First-principles data

At the r²SCAN ΔSCF on r²SCAN+rVV10 geometries level, a surface Pt atom (bonded to H and 9 Pt; level with the adsorbate-free surface's top heavy atom; one of 3 alike) beside the adsorbed product of the step Et* → CH2=CH2* + H* (earlier: Et is adsorbed alone) on bare Pt(111) (coverage 0.94 per nm²) (remark: the program warned about the relaxation's electronic state; the product may have lower forms) shows a core-level Pt 4f7/2 binding energy (from the Fermi level, calibrated to one measured line) of 70.87 eV, a core-level Pt 4f7/2 binding-energy shift (relative to the substrate's own line) of -0.20 eV, an initial-state part of the Pt 4f7/2 shift (relative to the substrate's own line) of -0.40 eV and a final-state (screening) part of the Pt 4f7/2 shift (relative to the substrate's own line) of 0.20 eV.